Calculated properties

Iron at an interstitial site (Fe_i) in polar orthorhombic zirconium oxide was studied in DFT (r2SCAN) (remark: a lower state may be missing), where its local moment on the Fe atom (charge +5, in its PAW sphere) equals 2.35 μB, its local moment on the Fe atom (charge +4, in its PAW sphere) equals 1.74 μB, its local moment on the Fe atom (charge +3, in its PAW sphere) equals 0.95 μB, its local moment on the Fe atom (charge +1, in its PAW sphere) equals 2.80 μB and its local moment on the Fe atom (charge -1, in its PAW sphere) equals 1.62 μB.